1. Al2Mg28CuKO32 in No. 65, spin-restricted: r2SCANh formation energy -2.85 eV per atom
2. DySbTe3 in No. 160: HSE06+D3 formation energy -0.86 eV per atom
3. ScCoC2 in P4/nmm: r2SCAN formation energy -0.34 eV per atom
4. Sc5AgS8 in No. 216: r2SCAN formation energy -1.95 eV per atom
5. TcPt15Se16 in No. 69: r2SCAN formation energy -0.32 eV per atom
6. Sc4GeTe4 in R-3m: r2SCAN formation energy -1.29 eV per atom
7. Cu2BaO2 in No. 141: HSE06 formation energy -1.42 eV per atom
8. Ruddlesden-Popper dicalcium manganate in No. 142: r2SCAN formation energy -2.82 eV per atom
9. alpha-Ga2O3 in R-3c: r2SCAN formation energy -2.07 eV per atom [expt.: Ga2O3 (β, monoclinic, C2/m): formation enthalpy = -1089.1 kJ/mol, or -2.2576 eV/atom]
10. potassium tetraselenoantimonate in No. 217: r2SCAN+rVV10 formation energy -1.02 eV per atom
11. Mo2Dy5O12 in No. 12: r2SCAN formation energy -3.38 eV per atom
12. NiNbB3 in No. 63: r2SCAN formation energy -0.54 eV per atom
13. Th5C4F in No. 87, spin-restricted: r2SCAN formation energy -0.92 eV per atom
14. platinum dibismuthide in No. 61: r2SCAN formation energy -0.28 eV per atom
15. Al2MgSiN4 in No. 31: r2SCAN+rVV10 formation energy -1.55 eV per atom
16. Pt48Ta8Y8C in No. 107, spin-restricted: r2SCAN formation energy -0.85 eV per atom